Crystal; System; Functional; Remark; Result
unsupported (101) nanosheet comprising 8 cationic layers of orthorhombic Pca21-HfO2; polar axis along c, N-for-O substitution on the positive face and H⁺ adsorption on the negative face, 1 of each per 36 Å² cell; HSE06 on r2SCAN+rVV10 geometries; "not checked against measurements; sensitive to the arrangement of H; the k-mesh can miss a band edge"; "ionization energy (IE) of the surface toward which the polarization points 7.05 eV; ionization potential of the negatively polarized surface 6.21 eV; electron affinity of the positive polar surface 2.27 eV; EA (negative polar face) 1.44 eV; calculated E_g (counting any surface states) 4.8 eV"
unsupported (111) nanosheet comprising 3 cationic layers of orthorhombic Pca21-ZrO2; polar c axis, 46 Å² surface cell with 4 H2O adsorbed per face and 1 H⁺ moved from the P+ face to the P− face; one-shot HSE06 on r2SCAN+rVV10 orbitals and geometries; "this method missed its lab check; some molecules are loosely bound and turn easily; sensitive to the arrangement of H; the k-mesh can miss a band edge"; "ionization energy from the bulk VBM at the positive polar surface 6.87 eV; ionization energy from the bulk VBM at the negative polar surface 6.27 eV"
free-standing (010) slab of antipolar orthorhombic (Pbca) Hf0.5Zr0.5O2 with 6 cation layers; uncapped, strained -3% along both in-plane axes, Hf and Zr each occupying every other cation plane, face indexed on a 10.0 × 5.2 × 5.1 Å lattice; one-shot HSE06 on r2SCAN+rVV10 orbitals and geometries; "not checked against measurements; the k-mesh can miss a band edge"; "energy from the valence band maximum to the vacuum level (average of both surfaces) 8.48 eV; mean of the top- and bottom-surface EAs 3.35 eV; calculated E_g (counting any surface states) 5.1 eV"